{"formula": "o-hafnium dioxide", "sg": "Pca2₁", "case": "F_{O}-Ti_{Hf} pair, charge +2, spin 1/2, on the O site with 3 Hf at a mean 2.10 Å, about C1 symmetry, nucleus: F with 2 Hf at 2.10 to 2.22 Å and 1 Ti at 2.47 Å, part of the defect, 2.77 Å from the atom with the most spin", "xc": "PBEsol on HSE06 geometries", "remark": "the electron may be partly the host's own", "spin density integrated over the atom's Voronoi cell [electrons]": -0.001}